DFT-LDA run on MoSe8Ti2Zr (No. 12) finished: average DOS within approximately ±0.4 eV of the Fermi level = 0.541 states/eV per atom, spin polarisation in the vicinity of the Fermi level = 6.57 %, maximum local spin moment = 0.716 μ_B
DFT (PBEsol) run on Cd4ZnSeTe4 (R3m) finished: direction-averaged hole mass mh (harmonic mean) = 0.135 m_0
PET-MAD-S 1.6 (machine-learned potential) run on Sr4Ti3O10 (I4/mmm), at 9 GPa finished: average volume per atom = 12.0 Å3/atom
PET-OMat-S (machine-learned potential) run on Au3Ni4 (C2/m) finished: formation enthalpy = 0.10 eV atom⁻¹